compound & space group & system & method & remark & result \\
\hline
Sn3SeTe2 & P-3m1 & Cl substituting for Se, 1 in 4 & LDA & - & theoretical E$_{LUMO}$ − E$_{HOMO}$ 0.000 eV \\
GeSb$_2$Se$_2$Te$_2$ & R3m & two-dimensional (2D) nanosheet, 1 layer & LDA & doubtful & electron affinity χ 5.58 eV \\